crystal; symmetry; system; method; energy of formation [eV/atom]
Ca8Pd5AuZn2; Fmm2; Fmm2 order with 50% unlike pairs; DFT-r2SCAN; -0.6
Ca3Au2Hg2Sb4; P-3m1; -; SG4; -0.6